Computed values

Compound & Symmetry & Case & Method & Remark & Result \\
\hline
Si diffusion along the (10-13)[1-210] symmetric tilt grain boundary in hcp Ru & - & - & r²SCAN & this method missed its lab check & energy of substitutional Si relative to the lowest-energy Si configuration there 0.00 eV; relative energy of the substitutional Si–vacancy pair on Ru sites, referenced to the most stable Si state there 1.80 eV; E(Si interstitial or interstitialcy) − E(most stable Si state there) 1.40 eV \\
a-InGaZnO (In:Ga:Zn = 1:3:6) & - & O atom (bonded to 2 Ga and 1 Zn; 3.77 Å from the defect) at an O vacancy (charge 0; the missing O was bonded to 1 Ga and 3 Zn; nearest metals Zn at 1.4 Å, Ga at 1.6 Å, Zn at 2.4 Å, Zn at 2.6 Å and Zn at 3.3 Å) & r²SCAN & such values missed their lab check; a learned potential made the glass; includes a lasting rearrangement of the glass & nuclear quadrupole coupling constant C_Q of ¹⁷O 4.94 MHz; quadrupole asymmetry parameter η 0.09 \\
cubic Al$_3$Sc (scandium trialuminide) & Pm$\bar{3}$m & suspended (111)-oriented film, 3.07 nm in thickness,, slab of 13 atomic layers, ordered O adlayer (3.5 atoms/nm²) on the top surface, 300 K, transport along [10$\bar{1}$] & PBEsol on rescaled r2SCAN geometries & not checked against measurements & ballistic conductance per unit width G/W 14.5 G₀/nm; G$_{ballistic}$/A 0.368 ×10¹⁵ S/m²; ballistic G/A as a fraction of the bulk value 0.639; (σ/τ)/(σ/τ)_bulk at equal constant τ 0.426; ballistic conductance normalized to the clean-film value in the same crystallographic direction 0.966 \\
SiHCl$_3$ on H-terminated Si(110), all top-layer Si dangling bonds capped by H & - & undissociated, 0.80 molecules/nm² & r2SCAN+rVV10 & - & adsorbate charge state from Bader charge analysis (net charge, electron gain negative) -0.01 e; adsorption-induced vacuum level shift -0.23 eV \\